Calculated properties

As3BiGaIn3 [P4/mmm, #123] by WC (remark: doubtful: it includes the strain energy of another functional's geometry) → formation energy from the elements 0.04 eV atom⁻¹
As2BaCa2OSr [I4mm, #107] by HSE → formation energy from the elements -1.86 eV atom⁻¹
C4H7I2NTe2 [Cc] by r²SCAN → formation energy from the elements -0.06 eV atom⁻¹
RbCuF6 [R-3] by GGA-PBEsol → formation energy from the elements -1.43 eV atom⁻¹
Ba2S3Sr [P-3m1, #164] by GGA-PBEsol → formation energy from the elements -2.15 eV atom⁻¹
Ba3NiO4 [R-3c, #167] by r²SCAN → formation energy from the elements -2.42 eV atom⁻¹
CaHfK2Se4 [P2/m, #10] by optPBE-vdW → formation energy from the elements -1.59 eV atom⁻¹
Ga4N2PSb [Amm2, #38] by GGA-PBEsol → formation energy from the elements -0.04 eV atom⁻¹
InNV2 [R3m, #160] by SG4 → formation energy from the elements -0.70 eV atom⁻¹
C2CdFeO6 [R-3, #148], spins ferromagnetic by HSE (remark: doubtful: it includes the strain energy of another functional's geometry) → formation energy from the elements -1.51 eV atom⁻¹
AuCu2In2 [I4mm, #107] by optB88-vdW (remark: doubtful: it includes the strain energy of another functional's geometry) → formation energy from the elements 0.06 eV atom⁻¹
Ga5PtZr3 [P-62m, #189] by MACE-MPA-0 (machine-learned potential) → formation energy from the elements -0.69 eV atom⁻¹
ClHSTi [R3m, #160] by rev-vdW-DF2 → formation energy from the elements -1.28 eV atom⁻¹
Au4Bi4Sr [I4/m, #87] by PET-MAD-S 1.6 (machine-learned potential) → formation energy from the elements -0.24 eV atom⁻¹
AlCaIrTi [P4/nmm, #129] by r²SCAN → formation energy from the elements -0.39 eV atom⁻¹
Fe7Cu [Fm-3m] by rVV10 (remark: doubtful: it includes the strain energy of another functional's geometry) → formation energy from the elements 0.15 eV atom⁻¹